{"compound": "SiH₃F* → SiH₂F* + H* on the Si-terminated Mo₃Si(110) surface", "method": "harmonic transition-state theory on optB88-vdW//rev-vdW-DF2", "remark": "the same calculation in rev-vdW-DF2 missed its lab check on barriers; no saddle was found on the path", "log10 k_fwd (s⁻¹) at 200 °C": 9.6, "log10 k_fwd (s⁻¹) at 300 °C": 10.3, "log10 k_fwd (s⁻¹) at 400 °C": 10.8, "log10 of the reaction probability per gas-surface collision at 300 °C": 0.0}
{"compound": "reaction of adsorbed W(CH₃) with adsorbed H to give adsorbed W and adsorbed CH₄ on the (110) surface of tungsten", "method": "harmonic transition-state theory on r²SCAN+rVV10//rev-vdW-DF2", "remark": "the same calculation in rev-vdW-DF2 missed its lab check on barriers; only an estimate, as no saddle converged", "log10 of the forward rate constant in s⁻¹ at 200 °C, per site at unit coverages": 2.1, "log10 of the forward rate constant in s⁻¹ at 300 °C, per site at unit coverages": 3.9, "log10 of the forward rate constant in s⁻¹ at 400 °C, per site at unit coverages": 5.2, "log10 of the site-normalized backward rate constant in s⁻¹ at unit coverages, 300 °C": 9.5}
{"compound": "CH₃CH₂I(ads) → CH₂CH₂I(ads) + H(ads) on Ru(0001) at a CH₃ precoverage of 5.9 nm⁻²", "system": "1.02 nm² cell", "method": "harmonic transition-state theory on RPBE//rev-vdW-DF2", "remark": "the saddle is mainly another motion than the bond's breaking; further bonds break past the saddle", "log10 k_fwd (s⁻¹) at 200 °C": 4.4, "log10 k_fwd (s⁻¹) at 300 °C": 5.7, "log10 k_fwd (s⁻¹) at 400 °C": 6.7}
{"compound": "transfer of the cyclo-CH₂CH₂CHCHCH₂CHCHCH ligand from the Cu adatom of Cu(cyclo-CH₂CH₂CHCHCH₂CHCHCH)* to the Cu(111) surface", "method": "harmonic transition-state theory on r²SCAN+rVV10//rev-vdW-DF2", "remark": "the same calculation in rev-vdW-DF2 missed its lab check on barriers; DFT didn't follow the whole path", "log10 k_fwd (s⁻¹) at 200 °C": 6.4, "log10 k_fwd (s⁻¹) at 300 °C": 7.4, "log10 k_fwd (s⁻¹) at 400 °C": 8.0, "log10 of the site-normalized backward rate constant in s⁻¹ at unit coverages, 300 °C": 10.9}
{"compound": "the reaction MoCl5* + B* → MoCl4* + BCl* on Mo(110) precovered with 23.2 B per nm²", "system": "1.12 nm² cell", "method": "harmonic transition-state theory on RPBE//rev-vdW-DF2", "remark": "the barrier may be too low, as DFT didn't follow the whole path; DFT didn't follow the whole path", "log10 of the forward rate constant in s⁻¹ at 200 °C, per site at unit coverages": 6.4, "log10 of the forward rate constant in s⁻¹ at 300 °C, per site at unit coverages": 7.5, "log10 of the forward rate constant in s⁻¹ at 400 °C, per site at unit coverages": 8.2}
{"compound": "CCN(ads) → CN(ads) + C(ads) on θ-CuAl₂(001) with Al termination", "method": "harmonic transition-state theory on optB88-vdW//rev-vdW-DF2", "remark": "the same calculation in rev-vdW-DF2 missed its lab check on barriers; the surface itself rearranges", "log10 k_fwd (s⁻¹) at 200 °C": -7.0, "log10 k_fwd (s⁻¹) at 300 °C": -3.5, "log10 k_fwd (s⁻¹) at 400 °C": -1.0}
{"compound": "the reaction Al(N(CH3)2)3* + RuCl2(CO)3* → Al(N(CH3)2)3Cl* + RuCl(CO)3* on Al-terminated RuAl(100)", "method": "harmonic transition-state theory on RPBE//rev-vdW-DF2", "remark": "close to its periodic image, so may depend on the cell's size; further bonds break past the saddle", "log10 of the forward rate constant in s⁻¹ at 200 °C, per site at unit coverages": -4.6, "log10 of the forward rate constant in s⁻¹ at 300 °C, per site at unit coverages": -1.8, "log10 of the forward rate constant in s⁻¹ at 400 °C, per site at unit coverages": 0.2, "log10 of the site-normalized backward rate constant in s⁻¹ at unit coverages, 300 °C": -2.4}
{"compound": "the reaction NiI2* → NiI* + I* on Ni/Si-terminated NiSi(111)", "method": "harmonic transition-state theory on RPBE//rev-vdW-DF2", "log10 k_fwd (s⁻¹) at 200 °C": 11.8, "log10 k_fwd (s⁻¹) at 300 °C": 11.9, "log10 k_fwd (s⁻¹) at 400 °C": 12.0, "log10 of the site-normalized backward rate constant in s⁻¹ at unit coverages, 300 °C": 5.8}
{"compound": "the reaction CH3CHCH3* → CH3CCH3* + H* on Si-terminated NiSi2(111)", "method": "harmonic transition-state theory on rev-vdW-DF2", "remark": "this method missed its lab check on barriers", "log10 k_fwd (s⁻¹) at 200 °C": -4.5, "log10 k_fwd (s⁻¹) at 300 °C": -1.4, "log10 k_fwd (s⁻¹) at 400 °C": 0.7, "log10 of the site-normalized backward rate constant in s⁻¹ at unit coverages, 300 °C": 7.6}
{"compound": "the reaction Mo(NH3)F4* → Mo(NH3)F3* + F* on Mo/N-terminated β-Mo2N(001)", "method": "harmonic transition-state theory on r²SCAN+rVV10//rev-vdW-DF2", "remark": "the same calculation in rev-vdW-DF2 missed its lab check on barriers; may include the slab's own magnetism", "log10 k_fwd (s⁻¹) at 200 °C": -2.3, "log10 k_fwd (s⁻¹) at 300 °C": 0.3, "log10 k_fwd (s⁻¹) at 400 °C": 2.2}
{"compound": "O₂* dissociation to 2 O* on Ir(111)", "method": "harmonic transition-state theory on r²SCAN+rVV10//rev-vdW-DF2", "remark": "the same calculation in rev-vdW-DF2 missed its lab check on barriers", "log10 k_fwd (s⁻¹) at 200 °C": 10.9, "log10 k_fwd (s⁻¹) at 300 °C": 11.3, "log10 k_fwd (s⁻¹) at 400 °C": 11.6, "log10 of the site-normalized backward rate constant in s⁻¹ at unit coverages, 300 °C": -11.0, "log10 of the reaction probability per gas-surface collision at 300 °C": 0.0}
{"compound": "SiH* → H* + Si* on CO-precovered Rh(111) (7.9 CO/nm²)", "system": "1.01 nm² cell", "method": "harmonic transition-state theory on optB88-vdW//rev-vdW-DF2", "remark": "the same calculation in rev-vdW-DF2 missed its lab check on clean surfaces' barriers; the barrier may be too high, as the path starts above the reactants' lowest state", "log10 k_fwd (s⁻¹) at 200 °C": 7.9, "log10 k_fwd (s⁻¹) at 300 °C": 8.8, "log10 k_fwd (s⁻¹) at 400 °C": 9.5, "log10 of the site-normalized backward rate constant in s⁻¹ at unit coverages, 300 °C": 9.6}
{"compound": "Ta(NH₂)I₂* → Ta(NH)I₂* + H* on the N-terminated ε-TaN(10-11) surface", "method": "harmonic transition-state theory on r²SCAN+rVV10//rev-vdW-DF2", "remark": "the same calculation in rev-vdW-DF2 missed its lab check on barriers", "log10 k_fwd (s⁻¹) at 200 °C": 7.1, "log10 k_fwd (s⁻¹) at 300 °C": 8.1, "log10 k_fwd (s⁻¹) at 400 °C": 8.8, "log10 of the site-normalized backward rate constant in s⁻¹ at unit coverages, 300 °C": -6.6}
{"compound": "*Al(CH₃)₃ + *TiI₄ → *Al(CH₃)₃I + *TiI₃ on Al-terminated Al₃Ti(110)", "method": "harmonic transition-state theory on r²SCAN+rVV10//rev-vdW-DF2", "remark": "the same calculation in rev-vdW-DF2 missed its lab check on barriers; may include the slab's own magnetism; close to its periodic image, so may depend on the cell's size; the path may rise further; a much lower path may exist; only an estimate, as no saddle converged", "log10 of the forward rate constant in s⁻¹ at 200 °C, per site at unit coverages": -7.5, "log10 of the forward rate constant in s⁻¹ at 300 °C, per site at unit coverages": -4.0, "log10 of the forward rate constant in s⁻¹ at 400 °C, per site at unit coverages": -1.5}
{"compound": "SiBr₂I* → SiBrI* + Br* on the Si-terminated TaSi₂(10-12) surface", "method": "harmonic transition-state theory on optB88-vdW//rev-vdW-DF2", "remark": "the same calculation in rev-vdW-DF2 missed its lab check on barriers", "log10 k_fwd (s⁻¹) at 200 °C": 9.8, "log10 k_fwd (s⁻¹) at 300 °C": 10.3, "log10 k_fwd (s⁻¹) at 400 °C": 10.7, "log10 of the site-normalized backward rate constant in s⁻¹ at unit coverages, 300 °C": 8.7}
{"compound": "the reaction cyclo[CH2CH2CH2CH2CH2CH]* → cyclo[CH2CH2CH2CH2CHCH]* + H* on Co(0001)", "method": "harmonic transition-state theory on optB88-vdW//rev-vdW-DF2", "remark": "the same calculation in rev-vdW-DF2 missed its lab check on barriers", "log10 k_fwd (s⁻¹) at 200 °C": 9.8, "log10 k_fwd (s⁻¹) at 300 °C": 10.4, "log10 k_fwd (s⁻¹) at 400 °C": 10.8, "log10 of the site-normalized backward rate constant in s⁻¹ at unit coverages, 300 °C": 6.8}